compound, space group, measured, method, result
Hf5Ge3C, P6_3/mcm, -, r²SCAN, density 12.17 g/cm³; energy above competing phases -20 meV/atom; cohesive energy 6.53 eV/atom; states at Fermi level 0.51 per eV per atom
La6Al14Sn18Ge2Sb19, P-3m1, -, r²SCAN, density 5.09 g/cm³; energy above competing phases 58 meV/atom; cohesive energy 3.57 eV/atom; states at Fermi level 0.12 per eV per atom
HfRhCu2, I4/mmm, -, r²SCAN, density 11.93 g/cm³; energy above competing phases -5 meV/atom; cohesive energy 5.38 eV/atom; states at Fermi level 0.32 per eV per atom
W2Tc5Ge2, I4mm, -, r²SCAN, density 12.77 g/cm³; energy above competing phases 51 meV/atom; cohesive energy 6.15 eV/atom; states at Fermi level 0.52 per eV per atom
V3N2, R-3c, -, r²SCAN, density 6.18 g/cm³; energy above competing phases 47 meV/atom; cohesive energy 5.87 eV/atom; states at Fermi level 0.70 per eV per atom
Mg2CuAl3, P63/mmc, -, GGA-PBEsol, density 3.17 g/cm³; energy above competing phases 25 meV/atom; states at Fermi level 0.35 per eV per atom
BaLaThAu3Bi4, Cc, -, r²SCAN, density 11.14 g/cm³; energy above competing phases 0 meV/atom; cohesive energy 3.96 eV/atom
Sm8Si4O14Te5Se, I4_1/amd, -, r2SCANh, density 6.78 g/cm³
FeAsP, Pmn2_1, -, r²SCAN, density 6.50 g/cm³; energy above competing phases 31 meV/atom; cohesive energy 3.91 eV/atom
YScPo2, P-3m1, -, r²SCAN, density 7.58 g/cm³; energy above competing phases 41 meV/atom; cohesive energy 4.19 eV/atom; states at Fermi level 0.65 per eV per atom
Lu4Ir7As6, Im-3m, -, r²SCAN, density 14.49 g/cm³; energy above competing phases 52 meV/atom; cohesive energy 5.83 eV/atom; states at Fermi level 0.30 per eV per atom
InS, Pnnm, density = 5.18 g/cm³, r²SCAN, density 4.45 g/cm³; energy above competing phases -42 meV/atom; cohesive energy 3.38 eV/atom
MnFe2O5, C2/c, -, r2SCAN+U, density 5.09 g/cm³; energy above competing phases 12 meV/atom
LaSbTe, P2_1/m, -, optB86b-vdW, density 6.96 g/cm³; energy above competing phases -88 meV/atom; states at Fermi level 0.15 per eV per atom
LiMgAlF6, P4_2nm, -, r²SCAN, density 3.18 g/cm³; energy above competing phases -11 meV/atom; cohesive energy 5.07 eV/atom
MnBi, P63/mmc, "MnBi (NiAs type, P63/mmc): density = 9040 kg/m³", r²SCAN, density 8.91 g/cm³; energy above competing phases 42 meV/atom; cohesive energy 2.76 eV/atom; states at Fermi level 0.26 per eV per atom
Hg2Cd, Pnnm, -, r²SCAN, density 11.73 g/cm³; cohesive energy 0.66 eV/atom; states at Fermi level 0.256 per eV per atom
K2Cu3Se2Br, R-3m, -, r2SCAN+rVV10, density 3.84 g/cm³; energy above competing phases 70 meV/atom; cohesive energy 3.47 eV/atom
LaPa7O19, P-6c2, -, r²SCAN, density 8.00 g/cm³; energy above competing phases 30 meV/atom; cohesive energy 7.65 eV/atom
NaMoO2, P-1, -, r²SCAN, density 5.93 g/cm³; energy above competing phases 15 meV/atom; cohesive energy 5.04 eV/atom
Nb, Im-3m, "density = 8.57 g/cm³ (bc cubic, 293 K), cohesive energy = 720.7 kJ/mol", r²SCAN, density 8.57 g/cm³; energy above competing phases 0 meV/atom; cohesive energy 6.43 eV/atom; states at Fermi level 1.42 per eV per atom
C15 LaOs2, Fd-3m, -, r²SCAN, density 14.98 g/cm³; cohesive energy 6.70 eV/atom; states at Fermi level 1.07 per eV per atom
CaLaCoPtO6, Pc, -, r²SCAN, density 7.64 g/cm³; energy above competing phases 51 meV/atom
SrLaTiTaO4N2, P1, -, r²SCAN, density 7.14 g/cm³; energy above competing phases 29 meV/atom; cohesive energy 6.75 eV/atom
Li3Mg2In3, P-4m2, -, r²SCAN, density 4.21 g/cm³; energy above competing phases 40 meV/atom; cohesive energy 2.17 eV/atom; states at Fermi level 0.14 per eV per atom
DySb2AsSe5S, P2_1/m, -, r2SCAN+rVV10, density 5.85 g/cm³; energy above competing phases 41 meV/atom
ZrMo6O20, C2/m, -, rev-vdW-DF2, density 4.19 g/cm³; energy above competing phases 27 meV/atom
Ba3MgTe2S3, P6_3/m, -, r2SCAN+rVV10, density 4.72 g/cm³; energy above competing phases 117 meV/atom; cohesive energy 4.35 eV/atom
NaFeAlH6, P312, -, r2SCAN+rVV10, density 2.37 g/cm³; energy above competing phases -48 meV/atom; cohesive energy 2.86 eV/atom
Ni2O(SO4), C2/m, -, r²SCAN, density 3.98 g/cm³; cohesive energy 4.59 eV/atom
Hf2Ti3GeO12, Cmm2, -, r²SCAN, density 6.46 g/cm³; energy above competing phases 63 meV/atom; cohesive energy 6.77 eV/atom
CsBaSb, P6_3/mmc, -, r²SCAN, density 5.10 g/cm³; energy above competing phases 25 meV/atom; cohesive energy 2.74 eV/atom